crystal; system; theory; remark; segregation energy from its most stable site in bulk Mo (negative if bound) (most stable site) [eV]
F solute at the Σ5 (310)[001] STGB in bcc Mo; 1.27 solute atoms/nm²; RPBE; the same calculation in r2SCAN missed its lab check; -2.11